| compound | space group | theory | remark | result |
|---|---|---|---|---|
| tetragonal GePd2Ti | I4/mmm | r2SCAN | - | number of 4d electrons per palladium atom in filled states 9.3; EF-referenced center of mass of the occupied Pd 4d partial DOS -3.89 eV; number of 3d electrons per titanium atom in filled states 2.8; EF-referenced center of mass of the occupied Ti 3d partial DOS -2.51 eV; number of 4s electrons per germanium atom in filled states 1.4; EF-referenced center of mass of the occupied Ge 4s partial DOS -9.42 eV |
| orthorhombic F4MnV | Cmmm | r²SCAN+U shifted to the HSE06 gap | - | zero-frequency electronic refractive index 1.53; high-frequency dielectric constant ε∞ 2.33; n at 589 nm 1.54; zero-frequency electronic birefringence Δn(0) 0.014; Δn at 589 nm 0.013; Abbe no. 56 |
| rhombohedral BaBiBrCa | R-3m | r²SCAN+rVV10 | - | number of 5p electrons per barium atom in filled states 6.0; centre of gravity of the occupied Ba 5p states with respect to the top of the valence band -13.12 eV; number of 6s electrons per bismuth atom in filled states 1.8; centre of gravity of the occupied Bi 6s states with respect to the top of the valence band -9.05 eV; number of 6p electrons per bismuth atom in filled states 5.0; centre of gravity of the occupied Bi 6p states with respect to the top of the valence band -0.43 eV |
| tetragonal AsCdCs | P4/nmm | r²SCAN+rVV10 | - | n-type DOS effective mass 0.34 m_e; effective density of states in the conduction band at 300 K 5e+18 cm^-3; energy separation between the two lowest conduction bands 0.45 eV; mh* 0.49 m_e; DOS effective mass m*_DOS (holes) 1.5 m_e; effective density of states at the valence band edge at 300 K 4.4e+19 cm^-3 |
| cubic Ge6Hf4Ir7 | Im-3m | r2SCAN | - | formation energy from the elements -0.8 eV/atom |
| orthorhombic Ca4Cu3Pt | Pmm2 | r2SCAN | - | average volume of calcium atoms by Bader partitioning 15.6 Å^3; average volume of platinum atoms by Bader partitioning 35.8 Å^3; average volume of copper atoms by Bader partitioning 29.6 Å^3 |
| Pd5Au6Zn | Cmmm | r2SCAN | metallic, and in good metals electrons carry most of the heat | bulk/shear modulus ratio 4.73; longitudinal wave velocity 3.70 km/s; sound velocity vT (shear mode) 1.50 km/s; mean sound speed 1.70 km/s; ΘD 201 K; κph,min 0.59 W m⁻¹ K⁻¹ |
| tetragonal Mg4RbSb3 | P4/mmm | HSE06 | - | theoretical smallest direct band-gap energy Eg,dir 1.58 eV; theoretical E_gap with SO coupling 1.18 eV; theoretical smallest direct gap including spin–orbit coupling (SOC) 1.41 eV |
| hexagonal Ba5O10Ru2 | P6_3/mmc | r2SCAN | - | Bader partial charge averaged over Ba sites 1.57 e; Bader partial charge averaged over Ru sites 2.03 e; Bader partial charge averaged over O sites -1.19 e |
| orthorhombic CuPt2Rh | Cmmm | r2SCAN | - | average volume of rhodium atoms by Bader partitioning 13.6 Å^3; average volume of platinum atoms by Bader partitioning 16.2 Å^3; average volume of copper atoms by Bader partitioning 10.2 Å^3 |
| FeTi4(PO4)6 | P-1 | r²SCAN+U shifted to the HSE06 gap | - | refractive index (589 nm, 24° from c) 1.93; n (λ = 589 nm, E at 32° to a) 1.93; refractive index at 589 nm for light polarized at 44° to b 1.94 |
| orthorhombic Mg5Pd2 | Ibam | r2SCAN | - | Bader partial charge averaged over Mg sites 1.45 e; Bader partial charge averaged over Pd sites -3.63 e |
| rhombohedral Cr8FeS16Zn3 | R3m | r2SCAN | - | bulk/shear modulus ratio 2.09; longitudinal wave velocity 6.27 km/s; sound velocity vT (shear mode) 3.39 km/s; mean sound speed 3.78 km/s; ΘD 431 K; κph,min 1.1 W m⁻¹ K⁻¹ |
| orthorhombic Ba4CuPt3 | Pmm2 | r2SCAN | - | theoretical E_gap with SO coupling 0.00 eV |
| monoclinic C9H18N4O5 | P2_1 | r2SCAN | - | r2SCAN gap without SOC 4.12 eV |
| CrTeSe | P3m1 | r²SCAN+rVV10 | - | bare intraband plasma frequency ħω_p 3.95 eV; lowest principal unscreened plasma frequency 2.60 eV; energy of the lowest plasmon mode 19.08 eV; αs (opaque sample) 56 %; T_vis of a 10 nm film 40 %; hyperbolic window width 0.00 eV |
| hexagonal Ba2Mg6Si3 | P-62m | r2SCAN | - | Mg–Si nearest-neighbor distance 2.68 Å; Ba–Mg nearest-neighbor distance 3.50 Å |
| C20H24Mo2N2O8 | P-1 | r²SCAN+rVV10 | - | number of 2p electrons per carbon atom in filled states 2.6; centre of gravity of the occupied C 2p states with respect to the top of the valence band -6.65 eV; number of 2p electrons per oxygen atom in filled states 4.7; centre of gravity of the occupied O 2p states with respect to the top of the valence band -5.66 eV |
| cubic MgRhScSn | F-43m | r2SCAN | - | energy above the hull (EAH) 91 meV atom⁻¹; atomization energy per atom 4.23 eV/atom; density ρ 6.81 g/cm3; formation enthalpy with spin-orbit coupling -0.617 eV/atom |
| Ru2GeP | P21/c | r2SCAN | - | shear modulus 103 GPa; Young's modulus of elasticity 266 GPa; ν 0.29; density ρ 9.07 g/cm3; bulk modulus −V(∂P/∂V) 210 GPa; universal elastic anisotropy (AU) 0.41 |
| tetragonal AmCa4N5 | I4/m | r2SCAN | - | V/N 15 Å³/atom |
| orthorhombic FeNiPt | Amm2 | r2SCAN | - | stiffness coefficient c44 102 GPa; stiffness coefficient c55 93.6 GPa; stiffness coefficient c66 123 GPa |
| tetragonal F6KRuTl | I-4m2 | r2SCAN | - | V/N 17 Å³/atom |
| rhombohedral AuSe3Te4Y8 | R-3m | r²SCAN+rVV10 | - | optical reflectivity R at 450 nm 23 %; optical reflectivity R at 550 nm 30 %; optical reflectivity R at 633 nm 37 %; optical reflectivity R at 650 nm 38 % |
| monoclinic Co2Sn3 | C2/c | r2SCAN | - | volume scaling exponent of the magnetic moment 5.18; bulk modulus −V(∂P/∂V) 88.6 GPa |
| trigonal Br6CeCsHg | P312 | r²SCAN+rVV10 | - | magnetic moment on the cerium atom 1.01 μB |
| monoclinic NbTa2Zn | P2_1/m | r2SCAN | - | interband contribution to ε2 at 3 eV 16; interband contribution to ε2 at 5 eV 13 |
| tetragonal H4IP | P4/nmm | r²SCAN with spin–orbit coupling | - | spin-orbit-induced spin splitting in the valence band 0.00 meV; spin-splitting parameter α of the valence band 0.00 eV Å; spin-orbit-induced spin splitting in the conduction band 0.00 meV; k-linear conduction-band spin-splitting coefficient 0.00 eV Å |
| tetragonal Ca2MgNi4P3 | P-4m2 | r2SCAN | - | interband contribution to ε2 at 0.5 eV 52; interband contribution to ε2 at 0.75 eV 30; interband contribution to ε2 at 1 eV 23; interband contribution to ε2 at 1.25 eV 17; interband contribution to ε2 at 1.5 eV 15; interband contribution to ε2 at 2 eV 12 |
| triclinic C14H8Br2N2O2Re | P-1 | r²SCAN+rVV10 | - | effective hole mass along a direction tilted 25° from the normal to the b–c plane 11 m_e; effective hole mass mh parallel to [1−1−1] 18 m_e |
| trigonal Ag2F9NiRb3 | P-3m1 | r²SCAN+U | - | shear modulus 28.2 GPa; Young's modulus of elasticity 74.8 GPa; ν 0.33; density ρ 5.03 g/cm3; bulk modulus −V(∂P/∂V) 72.2 GPa; universal elastic anisotropy (AU) 0.34 |
| orthorhombic Au3GaMn | Cmcm | r2SCAN | - | V/N 17 Å³/atom |